DFT results

PET-OMat-S (machine-learned potential) run on Hf2Cu2GeSiSb2 in No. 115 (remark: without LO-TO splitting) finished: highest phonon wavenumber at q = 0 (without LO–TO splitting) = 280 1/cm